Calculated properties

When a Si atom (in C3H9Si; bonded to 3 C, and to Si of the surface) of the adsorbed product of the step Si-H* + SiMe3(NMe2) → Si-SiMe3* + HNMe2 on H-terminated Si(111) (one H per top-layer Si atom) (coverage 0.87 per nm²) is calculated with PBEsol ΔSCF on r2SCAN+rVV10 geometries (remark: its lab check passed, but had no case like this; the product may have lower forms), the Si 2p3/2 XPS binding energy referred to the vacuum level of the surface before adsorption and calibrated to a single measured peak is 104.60 eV and the XPS chemical shift of Si 2p3/2 from the substrate component is 0.47 eV.
When the Si-terminated NiSi₂(111) slab with Al substituted at one Si site 4.6 Å below the surface is calculated with RPBE on rescaled rev-vdW-DF2 geometries (remark: the same calculation in rev-vdW-DF2 missed its lab check on pure metals), the substitution energy E_sub (Al on the Si site, elemental solid reference states) is -0.74 eV.
We ran r2SCAN on O-deficient, Mg-doped monoclinic HfO₂ (P21/c), 3.12% of cation sites holding Mg and 1.56% of O sites empty for charge neutrality (clamped to the polar phase's (001) plane at 0% biaxial strain, in its own lowest orientation, one quasi-random Hf31MgO63 cell) (remark: not checked against measurements) and found that its film energy relative to the polar orthorhombic phase (Pca2_1) film is -52.9 meV per formula unit.
When pseudomorphic Ir on Cu(100) is calculated with rev-vdW-DF2 (remark: the same calculation in r2SCAN+rVV10 missed its lab check on wetting), the energy cost per film atom of growing monolayer 1 from strain-free bulk metal (negative when wetting is favoured) is 0.80 eV, the layer 2 addition energy per atom, relative to the equilibrium bulk metal is 0.36 eV, the layer 3 addition energy per atom, relative to the equilibrium bulk metal is 0.27 eV, the difference in surface energy between the 1 ML-covered and clean substrate, film atoms referenced to the bulk metal is 1.97 J m-2, the binding energy per atom of the first monolayer relative to free atoms (positive = bound) is 6.91 eV and the E_buried − E_overlayer per film atom, for the first monolayer under the top substrate layer is -0.21 eV.